{"compound": "silver selenide (Ag2Se)", "space_group": "Fm-3m, No. 225", "system": "on the lattice of Ag2S", "method": "PBE", "avg. NN distance rNN [Å]": 2.702, "average distance from the Se site to its 8 nearest neighbors [Å]": 2.702}
{"compound": "V3WO8", "space_group": "P1, No. 1", "system": "on the lattice of Hf3WO8", "method": "PBE", "avg. NN distance rNN [Å]": 1.825, "average distance from the V site to its 7 nearest neighbors [Å]": 2.215}
{"compound": "MgGaB2C2", "space_group": "Pmm2, No. 25", "system": "on the lattice of MgAlB2C2", "method": "PBEsol", "avg. NN distance rNN [Å]": 1.848, "average distance from the Ga site to its 12 nearest neighbors [Å]": 2.734}
{"compound": "WZr4C5", "space_group": "R-3m, No. 166", "system": "on the lattice of WTi4C5", "method": "PBE", "avg. NN distance rNN [Å]": 2.159, "average distance from the Zr site to its 6 nearest neighbors [Å]": 2.188}
{"compound": "Sc3YIn2Ga3N9", "space_group": "P31m, No. 157", "system": "-3% uniaxial strain along [1-100], other dimensions held", "method": "PBEsol", "avg. NN distance rNN [Å]": 2.149, "d_min(Ga–first shell) [Å]": 2.046, "d_max from Ga to its first coordination shell [Å]": 2.251}
{"compound": "Co2PdNi", "space_group": "R-3m, No. 166", "system": "-3% biaxial strain in the (0001) plane, other dimensions held", "method": "PBEsol", "avg. NN distance rNN [Å]": 2.425, "d_min(Pd–first shell) [Å]": 2.477, "d_max from Pd to its first coordination shell [Å]": 2.798}
{"compound": "Y2ScInN4", "space_group": "Pmmm, No. 47", "system": "+2.25% shear strain between [100] and [010]", "method": "PBE", "avg. NN distance rNN [Å]": 2.356, "d_min(In–first shell) [Å]": 2.378, "d_max from In to its first coordination shell [Å]": 2.471}
{"compound": "WV3Se6Te2", "space_group": "P3m1, No. 156", "system": "on the lattice of WMo3Se6Te2", "method": "rev-vdW-DF2", "avg. NN distance rNN [Å]": 2.537, "average distance from the V site to its 6 nearest neighbors [Å]": 2.557}